Computed values

## Ta3Mo3S5NSe6, sheet, far pair
optB86b-vdW results
N(E) within ~0.4 eV of E_F: 0.518 states/eV per atom